Simulation summary

compound	symmetry	method	result	experiment
distrontium nitride	P-3m1	optB86b-vdW	density 3.63 g/cm³; energy above competing phases -86 meV/atom; states at Fermi level 0.32 per eV per atom	Sr2N (R-3m): density = 3.547 g/cm³ (X-ray)
TiNb2Cu	R-3m	DFT-r2SCAN	density 7.68 g/cm³; energy above competing phases 112 meV/atom; cohesive energy 5.32 eV/atom; states at Fermi level 0.77 per eV per atom	-
VMoTe2Cl2	P3m1	r2SCAN+rVV10	density 5.48 g/cm³; energy above competing phases 9 meV/atom; cohesive energy 4.12 eV/atom	-
Rb6PtGe2O2S6	P-1	rev-vdW-DF2	density 4.00 g/cm³	-
La2Si2ON4	P21	DFT-PBEsol	density 5.53 g/cm³; energy above competing phases 60 meV/atom	-
KNaNi2O4	P1	r2SCAN+U	density 3.69 g/cm³; energy above competing phases 53 meV/atom	-
Th3PaC4	C2/m	DFT-PBEsol	density 11.33 g/cm³; energy above competing phases 18 meV/atom; states at Fermi level 0.61 per eV per atom	-
LiCa2N8	P4/mmm	DFT-r2SCAN	density 2.42 g/cm³; energy above competing phases 47 meV/atom; cohesive energy 4.39 eV/atom; states at Fermi level 0.48 per eV per atom	-
Y2Be2(BO3)3(OH)·H2O	P1	r2SCAN+rVV10	density 3.31 g/cm³; energy above competing phases 45 meV/atom; cohesive energy 6.23 eV/atom	-
K2GeH3	P3m1	DFT-r2SCAN	density 1.44 g/cm³; energy above competing phases 133 meV/atom; cohesive energy 2.20 eV/atom; states at Fermi level 0.21 per eV per atom	-
K13Na2Te	P-3m1	DFT-r2SCAN	density 1.00 g/cm³; cohesive energy 1.15 eV/atom	-
Ca2NiTiO5	P21/m	r2SCAN+rVV10	density 4.27 g/cm³; energy above competing phases 71 meV/atom; cohesive energy 6.05 eV/atom	-